Computed values

Sn2OFBr (space group Cmme); DFT (PBEsol); lowest zone-center optical phonon frequency (negative if imaginary): 38.57 cm⁻¹
hexagonal Hf3Au2CuAl3 (space group P-62m); DFT (PBEsol); lowest zone-center optical phonon frequency (negative if imaginary): 93.26 cm⁻¹
hexagonal Sc3Zn4Si2 (space group P-62m); PET-OMat-S (machine-learned potential); lowest zone-center optical phonon frequency (negative if imaginary): 117.9 cm⁻¹
tetragonal BaPt2Al2 (space group I4/mmm); SevenNet-l3i5 (machine-learned potential); lowest zone-center optical phonon frequency (negative if imaginary): 72.05 cm⁻¹